cinnabar-type HgSe [No. 154], (11$\bar{2}$0) facet, outermost layer Se, subsurface 2 Hg and, on the other side, outermost layer Hg, subsurface 2 Se and 2 Hg; r2SCAN+rVV10; mean surface energy γ 0.36 J m-2; average isotropic surface stress (positive = tensile) 0.1 N/m
LaRuSi$_3$ [No. 107], (0 0 1) facet, outermost layer La, subsurface Si and, on the other side, outermost layer Ru, subsurface 2 Si; r2SCAN meta-GGA; mean surface energy γ 1.71 J m-2; average isotropic surface stress (positive = tensile) 1.8 N/m
Y$_4$IrIn [No. 216], (1 1 1) facet, outermost layer 3 Y, subsurface In and, on the other side, outermost layer 3 Y, subsurface IrIn$_3$; r2SCAN meta-GGA; mean surface energy γ 1.08 J m-2; average isotropic surface stress (positive = tensile) 1.4 N/m
Ca4AuSn3 [P4/mmm], (001) surface, ending in half a plane of Ca over Au and, on the other side, ending in half a plane of Ca over Sn, Ca and Sn; r2SCAN meta-GGA; mean surface energy γ 1.02 J m-2; average isotropic surface stress (positive = tensile) 1.0 N/m